gas-phase ligand exchange Ta((CH3)3CN)(N(CH3)2)3 + AlH3 → TaH((CH3)3CN)(N(CH3)2)2 + AlH2(N(CH3)2)
functional: ωB97X-D3(BJ)
Ta–N interatomic distance for the bond that reacts in the first reactant: 2.00 Å
MBO of the reacting Ta–N bond in reactant 1: 1.06
q$_{Hirshfeld}$(Ta) in the first reactant: 0.67 e
R_Al–H (reacting bond in reactant 2): 1.59 Å
Mayer bond order (MBO) of the reactive Al–H bond in the second reactant: 0.95
net atomic charge of Al in the second reactant from Hirshfeld analysis: 0.49 e

rhodium metal (Rh), substitutional In (In$_{\mathrm{Rh}}$)
functional: RPBE
remark: the same calculation in PBEsol missed its lab check
trace of the relaxation volume tensor: 5.9 Å3
slope of the defect formation energy versus biaxial strain in the (111) plane (tensile positive): -132 meV/%
slope of defect formation energy vs. axial tensile strain, uniaxial stress in the [100] direction: -36 meV/%

Hf$_{0.5}$Zr$_{0.5}$O$_2$:Y (Pca2₁, 6.25% cation-site substitution, 1.56% of O sites vacant for charge balance), on a (001) polar-phase template at 0% epitaxial strain, in its own energetically favored orientation, one Hf$_{15}$Zr$_{15}$Y$_2$O$_{63}$ quasirandom configuration
functional: HSE06 on r2SCAN+rVV10 geometries
remark: not checked against measurements
computed bandgap energy (counting any defect levels): 4.90 eV

alpha-quartz SiO2 (P3221), N on O's site next to Sn on Si's site, charge 0, C1 symmetry, local vibrational mode: the only one, mainly a stretch of Si-N, in a phonon gap
functional: RPBE at r2SCAN's lattice
remark: its lab check passed, but had no case like this
mode frequency (harmonic): 905 cm-1

H_i in a-InGaZnO$_4$, averaged over O sites with 1 In + 2 Ga neighbours
functional: r2SCAN
remark: a learned potential made the glass; not checked against measurements
energy relative to the average O site, charge +1: 0.09 eV

gaseous TiCl2(NMe2)2, name: dichlorobis(dimethylamido)titanium
functional: binary-encounter-Bethe (BEB) theory on Hartree-Fock orbitals with an ωB97M-V threshold
remark: not checked against measurements; Hartree-Fock's electronic state may differ from DFT's
maximum total electron ionization cross section σ$_{max}$: 24.1 Å²
electron energy at which the ionization cross section peaks: 76 eV

amorphous In-Ga-Zn oxide (In:Ga:Zn = 1:3:2), O atom (bonded to 1 In, 1 Ga and 1 Zn; 2.90 Å from the defect) at an O vacancy holding one H (charge -1; as H on metal; the missing O was bonded to 2 In, 1 Ga and 1 Zn; nearest metals Ga at 1.8 Å, In at 1.9 Å, Zn at 2.6 Å, In at 3.0 Å and Ga at 3.6 Å)
functional: LAK on r2SCAN geometries
remark: such values missed their lab check; a learned potential made the glass; it may ionize in a larger cell; metals trap two of the electrons, and in HSE06 such forms are almost never as stable as charge +1
¹⁷O QCC (C_Q): 4.87 MHz

bare W(110), reaction HfCp(NMe2)3 → Hf(C5H5)(NMe2)2* + NMe2* (HfCp(NMe2)3 = (cyclopentadienyl)tris(dimethylamido)hafnium) at a full inhibitor layer of trimethoxy(propyl)silane (bound by Si(nPr)(OMe)3 → SiC5H13O2* + CH2O* + ½ H2; 2.0 per nm²), 1.48 nm² cell, gas at 10 Pa
functional: transition-state theory on r2SCAN+rVV10
remark: not checked against measurements; from a constrained structure, not a true saddle; the inhibitors move aside, over an unknown barrier; with estimated vibrations
log10 of the first-order pre-exponential factor for reaction of the adsorbed species in s⁻¹ at 250 °C: 8.2
log10[k(250 °C)/s⁻¹] for the adsorbed precursor state reacting: -30.4